r2SCAN+U run on Cd2 Fe1 O6 Pu1 (R-3, rhombohedral) finished: nearest neighbours (Fe–O) = 2.03 Å, nearest neighbours (Pu–O) = 2.15 Å, nearest neighbours (Cd–O) = 2.19 Å
r2SCAN+rVV10 run on Cu2 Ge1 Hg1 Se2 Te2 (Fmm2, orthorhombic) finished: nearest neighbours (Cu–Se) = 2.42 Å, nearest neighbours (Ge–Se) = 2.43 Å, nearest neighbours (Cu–Te) = 2.54 Å, nearest neighbours (Hg–Se) = 2.74 Å
r2SCAN+rVV10 run on C8H4KNO2 (P21/c) finished: nearest neighbours (C–H) = 1.08 Å, nearest neighbours (C–O) = 1.24 Å, nearest neighbours (C–N) = 1.37 Å, nearest neighbours (C–C) = 1.38 Å, nearest neighbours (K–O) = 2.66 Å
r2SCAN+rVV10 run on SiI3 (hexaiododisilane) (R-3, rhombohedral) finished: nearest neighbours (Si–Si) = 2.34 Å, nearest neighbours (Si–I) = 2.44 Å
r2SCAN+rVV10 run on Ag1 Au1 S1 (P21/m, monoclinic) finished: nearest neighbours (Au–S) = 2.35 Å, nearest neighbours (Ag–S) = 2.51 Å
r²SCAN run on Ge2OF5 (C2/m) finished: nearest neighbours (Ge–F) = 1.76 Å, nearest neighbours (Ge–O) = 1.88 Å
r2SCAN+rVV10 run on Cl1 I1 Tl1 (I4/mmm, tetragonal) finished: nearest neighbours (I–I) = 2.75 Å, nearest neighbours (Tl–Cl) = 3.04 Å
r2SCAN+rVV10 run on Mn1 Sb2 Y6 (P-62m, hexagonal) finished: nearest neighbours (Y–Mn) = 2.94 Å, nearest neighbours (Y–Sb) = 3.16 Å
r²SCAN run on La4ScAg5 (P4/mmm) finished: nearest neighbours (Ag–Ag) = 2.95 Å, nearest neighbours (Sc–Ag) = 3.00 Å, nearest neighbours (La–Ag) = 3.28 Å
r²SCAN run on Co1 Pd1 Rh1 (I4mm, tetragonal) finished: nearest neighbours (Co–Rh) = 2.54 Å, nearest neighbours (Co–Pd) = 2.64 Å
r²SCAN run on Fe1 Ga1 Mn1 Rh1 (P-4m2, tetragonal) finished: nearest neighbours (Fe–Ga) = 2.58 Å, nearest neighbours (Mn–Fe) = 2.58 Å, nearest neighbours (Mn–Rh) = 2.58 Å, nearest neighbours (Rh–Ga) = 2.58 Å
r2SCAN+rVV10 run on Br6 Rb2 Si1 (Fm-3m, cubic) finished: nearest neighbours (Si–Br) = 2.41 Å, nearest neighbours (Rb–Br) = 3.64 Å
r²SCAN run on Ca2 Na3 O6 Zr1 (C2/m, monoclinic) finished: nearest neighbours (Zr–O) = 2.12 Å, nearest neighbours (Ca–O) = 2.34 Å, nearest neighbours (Na–O) = 2.41 Å
r²SCAN run on Th4Sb3N4 (Amm2) finished: nearest neighbours (Th–N) = 2.33 Å, nearest neighbours (Sb–Sb) = 2.81 Å
r²SCAN run on O6 Pt1 Rb3 Sr2 (C2/m, monoclinic) finished: nearest neighbours (Pt–O) = 2.03 Å, nearest neighbours (Sr–O) = 2.49 Å, nearest neighbours (Rb–O) = 2.76 Å
r²SCAN run on Au1 Pt1 Sn2 Sr1 (P4/nmm, tetragonal) finished: nearest neighbours (Pt–Sn) = 2.63 Å, nearest neighbours (Au–Sn) = 2.78 Å, nearest neighbours (Sr–Sn) = 3.54 Å